gaseous AlH(PH3), name: hydrido(phosphine)aluminium
functional: binary-encounter-Bethe (BEB) theory on G0W0 levels//ωB97X-D3(BJ)
remark: not checked against measurements
electron collisional ionisation rate coefficient in a Maxwellian plasma with kT_e = 2 eV: 1.4e-15 m³/s
electron collisional ionisation rate coefficient in a Maxwellian plasma with kT_e = 3 eV: 6.8e-15 m³/s
electron collisional ionisation rate coefficient in a Maxwellian plasma with kT_e = 5 eV: 2.9e-14 m³/s
electron collisional ionisation rate coefficient in a Maxwellian plasma with kT_e = 10 eV: 1.1e-13 m³/s

gaseous CF2ClBr, name: bromochlorodifluoromethane
functional: binary-encounter-Bethe (BEB) theory on G0W0 levels//ωB97X-D3(BJ)
remark: not checked against measurements
electron collisional ionisation rate coefficient in a Maxwellian plasma with kT_e = 2 eV: 1.4e-16 m³/s
electron collisional ionisation rate coefficient in a Maxwellian plasma with kT_e = 3 eV: 1.5e-15 m³/s
electron collisional ionisation rate coefficient in a Maxwellian plasma with kT_e = 5 eV: 1.1e-14 m³/s
electron collisional ionisation rate coefficient in a Maxwellian plasma with kT_e = 10 eV: 6.5e-14 m³/s

gaseous HfCl4(NMe3), name: tetrachloro(trimethylamine)hafnium
functional: binary-encounter-Bethe (BEB) theory on G0W0 levels//ωB97X-D3(BJ)
remark: not checked against measurements
electron collisional ionisation rate coefficient in a Maxwellian plasma with kT_e = 2 eV: 5.1e-16 m³/s
electron collisional ionisation rate coefficient in a Maxwellian plasma with kT_e = 3 eV: 5e-15 m³/s
electron collisional ionisation rate coefficient in a Maxwellian plasma with kT_e = 5 eV: 3.6e-14 m³/s
electron collisional ionisation rate coefficient in a Maxwellian plasma with kT_e = 10 eV: 2e-13 m³/s

gaseous Ir(NH3), name: ammineiridium
functional: binary-encounter-Bethe (BEB) theory on G0W0 levels//ωB97X-D3(BJ)
remark: not checked against measurements
electron collisional ionisation rate coefficient in a Maxwellian plasma with kT_e = 2 eV: 3.1e-15 m³/s
electron collisional ionisation rate coefficient in a Maxwellian plasma with kT_e = 3 eV: 1.3e-14 m³/s
electron collisional ionisation rate coefficient in a Maxwellian plasma with kT_e = 5 eV: 4.8e-14 m³/s
electron collisional ionisation rate coefficient in a Maxwellian plasma with kT_e = 10 eV: 1.6e-13 m³/s

gaseous BCl2(PH3), name: dichloro(phosphine)boron
functional: binary-encounter-Bethe (BEB) theory on G0W0 levels//ωB97X-D3(BJ)
remark: not checked against measurements
electron collisional ionisation rate coefficient in a Maxwellian plasma with kT_e = 2 eV: 8.8e-16 m³/s
electron collisional ionisation rate coefficient in a Maxwellian plasma with kT_e = 3 eV: 4.9e-15 m³/s
electron collisional ionisation rate coefficient in a Maxwellian plasma with kT_e = 5 eV: 2.5e-14 m³/s
electron collisional ionisation rate coefficient in a Maxwellian plasma with kT_e = 10 eV: 1.1e-13 m³/s

gaseous Pt(OH), name: hydroxoplatinum
functional: binary-encounter-Bethe (BEB) theory on G0W0 levels//ωB97X-D3(BJ)
remark: not checked against measurements
electron collisional ionisation rate coefficient in a Maxwellian plasma with kT_e = 2 eV: 5e-16 m³/s
electron collisional ionisation rate coefficient in a Maxwellian plasma with kT_e = 3 eV: 3.4e-15 m³/s
electron collisional ionisation rate coefficient in a Maxwellian plasma with kT_e = 5 eV: 1.8e-14 m³/s
electron collisional ionisation rate coefficient in a Maxwellian plasma with kT_e = 10 eV: 7.9e-14 m³/s

gaseous ZrCl2Br, name: bromodichlorozirconium
functional: binary-encounter-Bethe (BEB) theory on G0W0 levels//ωB97X-D3(BJ)
remark: not checked against measurements
electron collisional ionisation rate coefficient in a Maxwellian plasma with kT_e = 2 eV: 5e-16 m³/s
electron collisional ionisation rate coefficient in a Maxwellian plasma with kT_e = 3 eV: 3.9e-15 m³/s
electron collisional ionisation rate coefficient in a Maxwellian plasma with kT_e = 5 eV: 2.5e-14 m³/s
electron collisional ionisation rate coefficient in a Maxwellian plasma with kT_e = 10 eV: 1.2e-13 m³/s

gaseous 4-FC6H4NH2, name: 4-fluoroaniline
functional: binary-encounter-Bethe (BEB) theory on G0W0 levels//ωB97X-D3(BJ)
remark: not checked against measurements
electron collisional ionisation rate coefficient in a Maxwellian plasma with kT_e = 2 eV: 6.3e-16 m³/s
electron collisional ionisation rate coefficient in a Maxwellian plasma with kT_e = 3 eV: 4.1e-15 m³/s
electron collisional ionisation rate coefficient in a Maxwellian plasma with kT_e = 5 eV: 2.3e-14 m³/s
electron collisional ionisation rate coefficient in a Maxwellian plasma with kT_e = 10 eV: 1.2e-13 m³/s

gaseous AlClBr, name: bromochloroaluminium
functional: binary-encounter-Bethe (BEB) theory on G0W0 levels//ωB97X-D3(BJ)
remark: not checked against measurements
electron collisional ionisation rate coefficient in a Maxwellian plasma with kT_e = 2 eV: 3.9e-16 m³/s
electron collisional ionisation rate coefficient in a Maxwellian plasma with kT_e = 3 eV: 3.1e-15 m³/s
electron collisional ionisation rate coefficient in a Maxwellian plasma with kT_e = 5 eV: 1.9e-14 m³/s
electron collisional ionisation rate coefficient in a Maxwellian plasma with kT_e = 10 eV: 8.9e-14 m³/s

gaseous Y(OH), name: hydroxoyttrium
functional: binary-encounter-Bethe (BEB) theory on G0W0 levels//ωB97X-D3(BJ)
remark: not checked against measurements
electron collisional ionisation rate coefficient in a Maxwellian plasma with kT_e = 2 eV: 3.5e-15 m³/s
electron collisional ionisation rate coefficient in a Maxwellian plasma with kT_e = 3 eV: 1.3e-14 m³/s
electron collisional ionisation rate coefficient in a Maxwellian plasma with kT_e = 5 eV: 4e-14 m³/s
electron collisional ionisation rate coefficient in a Maxwellian plasma with kT_e = 10 eV: 1.1e-13 m³/s

gaseous TaCl3(OH), name: trichloro(hydroxo)tantalum
functional: binary-encounter-Bethe (BEB) theory on G0W0 levels//ωB97X-D3(BJ)
remark: not checked against measurements
electron collisional ionisation rate coefficient in a Maxwellian plasma with kT_e = 2 eV: 5.2e-16 m³/s
electron collisional ionisation rate coefficient in a Maxwellian plasma with kT_e = 3 eV: 3.8e-15 m³/s
electron collisional ionisation rate coefficient in a Maxwellian plasma with kT_e = 5 eV: 2.4e-14 m³/s
electron collisional ionisation rate coefficient in a Maxwellian plasma with kT_e = 10 eV: 1.2e-13 m³/s

gaseous BH3(CO), name: carbonyltrihydridoboron
functional: binary-encounter-Bethe (BEB) theory on G0W0 levels//ωB97X-D3(BJ)
remark: not checked against measurements
electron collisional ionisation rate coefficient in a Maxwellian plasma with kT_e = 2 eV: 6.8e-17 m³/s
electron collisional ionisation rate coefficient in a Maxwellian plasma with kT_e = 3 eV: 7.6e-16 m³/s
electron collisional ionisation rate coefficient in a Maxwellian plasma with kT_e = 5 eV: 6.2e-15 m³/s
electron collisional ionisation rate coefficient in a Maxwellian plasma with kT_e = 10 eV: 3.7e-14 m³/s

gaseous AlMe(NEt2), name: (diethylamido)(methyl)aluminium
functional: binary-encounter-Bethe (BEB) theory on G0W0 levels//ωB97X-D3(BJ)
remark: not checked against measurements
electron collisional ionisation rate coefficient in a Maxwellian plasma with kT_e = 2 eV: 1e-15 m³/s
electron collisional ionisation rate coefficient in a Maxwellian plasma with kT_e = 3 eV: 6.2e-15 m³/s
electron collisional ionisation rate coefficient in a Maxwellian plasma with kT_e = 5 eV: 3.4e-14 m³/s
electron collisional ionisation rate coefficient in a Maxwellian plasma with kT_e = 10 eV: 1.6e-13 m³/s

gaseous GaCl3(py), name: trichloro(pyridine)gallium
functional: binary-encounter-Bethe (BEB) theory on G0W0 levels//ωB97X-D3(BJ)
remark: not checked against measurements
electron collisional ionisation rate coefficient in a Maxwellian plasma with kT_e = 2 eV: 5.3e-16 m³/s
electron collisional ionisation rate coefficient in a Maxwellian plasma with kT_e = 3 eV: 4.8e-15 m³/s
electron collisional ionisation rate coefficient in a Maxwellian plasma with kT_e = 5 eV: 3.3e-14 m³/s
electron collisional ionisation rate coefficient in a Maxwellian plasma with kT_e = 10 eV: 1.8e-13 m³/s

gaseous TiF3Cl, name: chlorotrifluorotitanium
functional: binary-encounter-Bethe (BEB) theory on G0W0 levels//ωB97X-D3(BJ)
remark: not checked against measurements
electron collisional ionisation rate coefficient in a Maxwellian plasma with kT_e = 2 eV: 5.9e-17 m³/s
electron collisional ionisation rate coefficient in a Maxwellian plasma with kT_e = 3 eV: 7.8e-16 m³/s
electron collisional ionisation rate coefficient in a Maxwellian plasma with kT_e = 5 eV: 7.3e-15 m³/s
electron collisional ionisation rate coefficient in a Maxwellian plasma with kT_e = 10 eV: 4.9e-14 m³/s

gaseous TiCl3(hmds), name: (bis(trimethylsilyl)amido)trichlorotitanium
functional: binary-encounter-Bethe (BEB) theory on Hartree-Fock orbitals with an ωB97M-V threshold
remark: not checked against measurements
electron collisional ionisation rate coefficient in a Maxwellian plasma with kT_e = 2 eV: 4.8e-16 m³/s
electron collisional ionisation rate coefficient in a Maxwellian plasma with kT_e = 3 eV: 5e-15 m³/s
electron collisional ionisation rate coefficient in a Maxwellian plasma with kT_e = 5 eV: 3.9e-14 m³/s
electron collisional ionisation rate coefficient in a Maxwellian plasma with kT_e = 10 eV: 2.3e-13 m³/s

gaseous Si(nPr)(OMe), name: methoxo(propyl)silicon
functional: binary-encounter-Bethe (BEB) theory on G0W0 levels//ωB97X-D3(BJ)
remark: not checked against measurements
electron collisional ionisation rate coefficient in a Maxwellian plasma with kT_e = 2 eV: 6.1e-16 m³/s
electron collisional ionisation rate coefficient in a Maxwellian plasma with kT_e = 3 eV: 4.2e-15 m³/s
electron collisional ionisation rate coefficient in a Maxwellian plasma with kT_e = 5 eV: 2.5e-14 m³/s
electron collisional ionisation rate coefficient in a Maxwellian plasma with kT_e = 10 eV: 1.3e-13 m³/s

gaseous Ta(NtBu)Cl, name: (tert-butylimido)chlorotantalum
functional: binary-encounter-Bethe (BEB) theory on G0W0 levels//ωB97X-D3(BJ)
remark: not checked against measurements; spin-contaminated
electron collisional ionisation rate coefficient in a Maxwellian plasma with kT_e = 2 eV: 1.3e-15 m³/s
electron collisional ionisation rate coefficient in a Maxwellian plasma with kT_e = 3 eV: 7.5e-15 m³/s
electron collisional ionisation rate coefficient in a Maxwellian plasma with kT_e = 5 eV: 4e-14 m³/s
electron collisional ionisation rate coefficient in a Maxwellian plasma with kT_e = 10 eV: 1.8e-13 m³/s

gaseous GeMeBr3, name: tribromo(methyl)germane
functional: binary-encounter-Bethe (BEB) theory on G0W0 levels//ωB97X-D3(BJ)
remark: not checked against measurements
electron collisional ionisation rate coefficient in a Maxwellian plasma with kT_e = 2 eV: 5.3e-16 m³/s
electron collisional ionisation rate coefficient in a Maxwellian plasma with kT_e = 3 eV: 4.6e-15 m³/s
electron collisional ionisation rate coefficient in a Maxwellian plasma with kT_e = 5 eV: 3e-14 m³/s
electron collisional ionisation rate coefficient in a Maxwellian plasma with kT_e = 10 eV: 1.5e-13 m³/s

gaseous IMe, name: 1,3-dimethylimidazol-2-ylidene
functional: binary-encounter-Bethe (BEB) theory on G0W0 levels//ωB97X-D3(BJ)
remark: not checked against measurements
electron collisional ionisation rate coefficient in a Maxwellian plasma with kT_e = 2 eV: 7e-16 m³/s
electron collisional ionisation rate coefficient in a Maxwellian plasma with kT_e = 3 eV: 4.5e-15 m³/s
electron collisional ionisation rate coefficient in a Maxwellian plasma with kT_e = 5 eV: 2.5e-14 m³/s
electron collisional ionisation rate coefficient in a Maxwellian plasma with kT_e = 10 eV: 1.2e-13 m³/s

gaseous TiF(OH), name: fluoro(hydroxo)titanium
functional: binary-encounter-Bethe (BEB) theory on G0W0 levels//ωB97X-D3(BJ)
remark: not checked against measurements
electron collisional ionisation rate coefficient in a Maxwellian plasma with kT_e = 2 eV: 3.7e-16 m³/s
electron collisional ionisation rate coefficient in a Maxwellian plasma with kT_e = 3 eV: 2.1e-15 m³/s
electron collisional ionisation rate coefficient in a Maxwellian plasma with kT_e = 5 eV: 1.1e-14 m³/s
electron collisional ionisation rate coefficient in a Maxwellian plasma with kT_e = 10 eV: 5.1e-14 m³/s

gaseous SiOClBr, name: bromochlorooxosilicon
functional: binary-encounter-Bethe (BEB) theory on G0W0 levels//ωB97X-D3(BJ)
remark: not checked against measurements
electron collisional ionisation rate coefficient in a Maxwellian plasma with kT_e = 2 eV: 1.7e-16 m³/s
electron collisional ionisation rate coefficient in a Maxwellian plasma with kT_e = 3 eV: 1.7e-15 m³/s
electron collisional ionisation rate coefficient in a Maxwellian plasma with kT_e = 5 eV: 1.3e-14 m³/s
electron collisional ionisation rate coefficient in a Maxwellian plasma with kT_e = 10 eV: 7.5e-14 m³/s

gaseous TiHF3, name: trifluorohydridotitanium
functional: binary-encounter-Bethe (BEB) theory on G0W0 levels//ωB97X-D3(BJ)
remark: not checked against measurements
electron collisional ionisation rate coefficient in a Maxwellian plasma with kT_e = 2 eV: 3.4e-17 m³/s
electron collisional ionisation rate coefficient in a Maxwellian plasma with kT_e = 3 eV: 4.7e-16 m³/s
electron collisional ionisation rate coefficient in a Maxwellian plasma with kT_e = 5 eV: 4.6e-15 m³/s
electron collisional ionisation rate coefficient in a Maxwellian plasma with kT_e = 10 eV: 3.3e-14 m³/s

gaseous WOCl4(OH2), name: aquatetrachlorooxotungsten
functional: binary-encounter-Bethe (BEB) theory on G0W0 levels//ωB97X-D3(BJ)
remark: not checked against measurements
electron collisional ionisation rate coefficient in a Maxwellian plasma with kT_e = 2 eV: 3.7e-16 m³/s
electron collisional ionisation rate coefficient in a Maxwellian plasma with kT_e = 3 eV: 3.7e-15 m³/s
electron collisional ionisation rate coefficient in a Maxwellian plasma with kT_e = 5 eV: 2.7e-14 m³/s
electron collisional ionisation rate coefficient in a Maxwellian plasma with kT_e = 10 eV: 1.5e-13 m³/s